Calculated properties

WC predicts that ordered Mg0.2Cd0.6Zn0.2S0.6Se0.4 in P1 (P1 configuration, 45% heteroatomic pairs) (remark: doubtful: it includes the strain energy of another functional's geometry) has a total energy minus that of the Cm configuration in which 37% of pairs are unlike of -6.829 meV atom⁻¹.
HSE06 predicts that InAl2B2As5 in P1 (P1 configuration, 63% heteroatomic pairs) has a total energy minus that of the Cm configuration in which 37% of pairs are unlike of -20.24 meV atom⁻¹.